PrCoSi (space group P4/nmm) was studied in r2SCAN (remark: With all its spins parallel, the crystal lies 9.2 meV per spin above this order in r2SCAN, which is far less than in the model. So its spins don't follow the model, and none of these values can be relied on), where its Néel temperature T$_{N}$ with the 4f magnetic moments neglected equals 50 K, its mean-field ordering temperature excluding 4f moments equals 80 K, its Weiss constant θ without 4f-electron moments equals -94 K, its energy span of the magnon dispersion equals 453 meV, its fastest spin-wave speed equals 120 km/s and its slowest magnon speed equals 48 km/s.